Calculated properties

| Compound | Symmetry | System | Method | Remark | Result |
|---|---|---|---|---|---|
| TiGe<sub>2</sub> (titanium germanide) | I4/mmm, no. 139 | - | DFT (PBEsol) | without LO-TO splitting | ω<sub>max</sub>(Γ) 201 cm^-1 |
| PtLiAgSb (platinum lithium silver antimonide) | F-43m, no. 216 | lattice fixed to that of PtPdAgSb | HISS+SOC | - | calculated bandgap energy 0.0 eV |